First-principles data

We ran r2SCAN on the (Sr(Hf) + v(O)) complex in monoclinic HfO2 in P2_1/c, no. 14 (charge -2, on the O site with 3 Hf at 2.04 to 2.14 Å) (remark: the vacancy's electrons may be shared out unevenly) and found that its Bader charge of O (one atom 2.4 Å from the defect's centre) is -1.29 e, its Bader charge of O (one atom 2.5 Å from the defect's centre) is -1.29 e, its Bader charge of Hf (one atom 2.6 Å from the defect's centre) is 2.18 e, its Bader charge of O (one atom 2.6 Å from the defect's centre) is -1.34 e, its Bader charge of O (one atom 2.7 Å from the defect's centre) is -1.34 e and its Bader charge of Hf (one atom 2.8 Å from the defect's centre) is 1.97 e.
When an O atom (bonded to H and C, and to La of the surface) of intact adsorbed acetic acid on pristine hexagonal La2O3(0001) (coverage 0.83 per nm²) is calculated with r²SCAN on r²SCAN+rVV10 geometries (remark: at best metastable, as a reacted form is lower; a little less sure, as it converged slowly), the Bader charge of O (with the core hole, counting its charge) is -0.75 e and the adsorbate's gain of Bader electrons with the core hole (which overstates the charge transfer) is 0.25.
When an O atom (in Cl2OV; bonded to V; accepting an H bond from O) of the adsorbed product of the step O-H* + VOCl3 → O-VOCl2* + HCl on (0001)-oriented α-Al2O3 with its surface hydroxylated to 15.3 bridging OH per nm² (coverage 0.73 per nm²) is calculated with r²SCAN on r²SCAN+rVV10 geometries (remark: the product may have lower forms), the Bader charge of O (ground state) is -0.73 e.